[DFT-PBEsol] Y,Ta-codoped polar orthorhombic HfO2 (Pca2₁) with 6.25% Y and 6.25% Ta on the cation sites, (001) film at 0% biaxial strain, one quasi-random Hf28Y2Ta2O64 cell (remark: not checked against measurements): a-axis lattice constant = 5.235 angstrom, lattice constant b = 5.029 angstrom, unit-cell dimension along the c axis = 5.053 angstrom
[PBE0-D3(BJ)//ωB97X-D3(BJ)] removal of one fluorine atom from an isolated AsF2 molecule to leave AsF (remark: not checked against measurements): bond dissociation energy at 0 K = 4.48 eV
[HSE06 on r²SCAN+rVV10 geometries] wurtzite Al0.75Sc0.25N with In on 2.08% of the cation sites, stress-free, one quasi-random Al35Sc12InN48 cell, uniform polarization reversal through the layered hexagonal structure (remark: not checked against measurements): energy barrier to polarisation reversal, ΔEb = 127.0 meV per formula unit
[r²SCAN+rVV10 + transition-state theory with a kT/h prefactor] a Ga dangling bond (backed by two As and one O) near the interface of Al2O3 on cation-terminated In0.5Ga0.5As(001), 0.5 Å into the In0.5Ga0.5As from interface 2, the lower cation-terminated (001) face of In0.5Ga0.5As against Al2O3, total charge 0, reaction: Ga-H + H2O → Ga-OH + H2 (remark: one path at one site in one model; an end point may not be fully relaxed; more than one step, with one saddle converged; the path dips below its end; the products have a lower arrangement; not checked against measurements): log10 kr (s⁻¹, ZPE-corrected, T = 125 °C) = 6.4, log10 kr (s⁻¹, ZPE-corrected, T = 400 °C) = 9.3
[optB88-vdW//rev-vdW-DF2] MoO2Cl2 adsorbate on Mo5Si3(110), Si-terminated (remark: the same calculation in rev-vdW-DF2 missed its lab check): binding energy to the surface (negative if bound) = -2.56 eV, energy of formation from Mo(s), HCl(g), H2O(g) and H2(g) = -3.41 eV
[DD-PBE0 on r²SCAN+rVV10 geometries] layered perovskite Sr4Ti3O10 (Ruddlesden-Popper type) with Hf occupying 1 of the Ti sites in every 2 formula units, stress-free, space group C2/m (remark: not checked against measurements): calculated band gap = 3.60 eV
[harmonic transition-state theory on optB88-vdW//rev-vdW-DF2] scission of surface-bound CHCHCHCC into surface-bound CHCHCH and C2 on the Al termination of θ-CuAl2(001) (remark: the same calculation in rev-vdW-DF2 missed its lab check on barriers): log10 k_fwd (s⁻¹) at 200 °C = 4.3, log10 k_fwd (s⁻¹) at 300 °C = 5.9, log10 k_fwd (s⁻¹) at 400 °C = 7.0, lg(k_rev/s⁻¹) at 300 °C, site-normalised, unit coverages = 6.3
[r²SCAN-D4//ωB97X-D3(BJ)] the gas-phase ion-pair formation e⁻ + BCl2(AsH3) → BCl2⁻ + AsH3⁺ + e⁻ (remark: not checked against measurements): reaction threshold energy from thermochemistry at 0 K = 9.09 eV